Computed values

r2SCAN+D3(BJ) predicts that SrIn2SnO6 (space group R3, No. 146) has a m_e* of 0.25 mₑ.
DFT-PBEsol gives HfTa2W3 (space group Amm2, No. 38) a longitudinal sound velocity v_l (polycrystalline) of 4.364 km s⁻¹, a transverse acoustic velocity v_T in polycrystalline form of 2.136 km s⁻¹ and a Debye temperature (elastic) of 278.0 K.
DFT-r2SCAN gives Sc3Sb2S (space group Immm, No. 71) (in the Sc3As2S lattice) a DOS near E_F (about ±0.2 eV) of 0.313 states/eV per atom.
DFT-HSE06 gives BeCuP (space group P63mc) a computed energy band gap of 0.44 eV.